| Compound | Space group | System | Functional | Remark | Result | lab value |
|---|---|---|---|---|---|---|
| SnZrS$_3$Se | P3m1, no. 156 | S$_\text{Sn}^{0}$, 24-site supercell | B3LYP | - | calculated largest gap near E$_F$ 1.666 eV; calculated gap between the highest occupied and lowest unoccupied levels 1.666 eV | - |
| InGaAlAs3 | P1 | - | HSE06@PBE | - | calculated largest gap near E$_F$ 0.878 eV; calculated gap between the highest occupied and lowest unoccupied levels 0.878 eV | - |
| YLaO$_3$ | P2/m, no. 10 | - | GGA-PBE | - | calculated largest gap near E$_F$ 3.774 eV; calculated gap between the highest occupied and lowest unoccupied levels 3.774 eV | - |
| ordered Zn$_2$Sn$_{0.5}$Si$_{0.5}$O$_4$ | I$\bar{4}$, no. 82 | In$_\text{Zn}$, site fraction 1/8 | r²SCAN+D3(BJ)-ATM | - | calculated largest gap near E$_F$ 1.899 eV; calculated gap between the highest occupied and lowest unoccupied levels 0.000 eV | - |
| anatase-type SnO2 | I41/amd | - | HSE | - | calculated largest gap near E$_F$ 3.482 eV; calculated gap between the highest occupied and lowest unoccupied levels 3.482 eV | SnO2 (P42/mnm): band gap 3.47 eV (298 K) |
| ordered In$_{0.25}$Al$_{0.75}$N | Cm, no. 8 | - | PBE0 | - | calculated largest gap near E$_F$ 4.261 eV; calculated gap between the highest occupied and lowest unoccupied levels 4.261 eV | - |
| ordered Sn$_{0.5}$Si$_{0.5}$C | P6$_3$mc, no. 186 | - | r²SCAN | - | calculated largest gap near E$_F$ 1.395 eV; calculated gap between the highest occupied and lowest unoccupied levels 1.395 eV | - |
| wurtzite MgO | P6$_3$mc, no. 186 | V$_\text{O}^{0}$, 36-site supercell | HSE06@PBE | - | calculated largest gap near E$_F$ 2.972 eV; calculated gap between the highest occupied and lowest unoccupied levels 2.972 eV | undoped MgO (Fm-3m): band gap 7.83 eV |
| InSc$_5$N$_6$ | P2/m, no. 10 | V$_\text{N}^{0}$ (site 4 of 4), 24-site supercell | GGA-PBE | - | calculated largest gap near E$_F$ 0.292 eV; calculated gap between the highest occupied and lowest unoccupied levels 0.000 eV | - |
| MgCdHgSe3 | P3m1 | neutral Mg vacancy, 24-atom cell | GGA-PBEsol | doubtful: the moment doesn't fit the electron count, so bands are partly filled on this k-mesh | calculated largest gap near E$_F$ 0.364 eV; calculated gap between the highest occupied and lowest unoccupied levels 0.000 eV | - |
| Hf4ZrTi3S16 | P-3m1 | - | PBE+D3(BJ) | - | calculated largest gap near E$_F$ 0.208 eV; calculated gap between the highest occupied and lowest unoccupied levels 0.208 eV | - |
| ordered CdSe$_{0.75}$Te$_{0.25}$ | P3m1, no. 156 | Sb$_\text{Cd}$ (site 2 of 4), site fraction 1/16 | HSE | doubtful: a missing or small moment may come from starting with too little spin, or none | calculated largest gap near E$_F$ 0.669 eV; calculated gap between the highest occupied and lowest unoccupied levels 0.000 eV; net μ$_{spin}$ per cell 0.000 Bohr magnetons; maximum atom-resolved spin moment 0.000 Bohr magnetons | - |